Calculated properties

r2SCAN+rVV10 run on C15H15N3OS (space group P-1) finished: 2p-projected electron count per C site in the occupied bands = 2.8, occupied C 2p band center relative to the valence band maximum = -5.03 eV, 1s-projected electron count per H site in the occupied bands = 0.6, occupied H 1s band center relative to the valence band maximum = -6.12 eV, 2p-projected electron count per O site in the occupied bands = 4.7, occupied O 2p band center relative to the valence band maximum = -5.04 eV
r²SCAN run on TaCoNi2 (space group Pmmn) finished: 5d-projected electron count per Ta site in the occupied bands = 4.2, centroid of the occupied Ta 5d PDOS (EF = 0) = -3.22 eV, 3d-projected electron count per Co site in the occupied bands = 7.8, centroid of the occupied Co 3d PDOS (EF = 0) = -2.40 eV, 3d-projected electron count per Ni site in the occupied bands = 8.8, centroid of the occupied Ni 3d PDOS (EF = 0) = -2.39 eV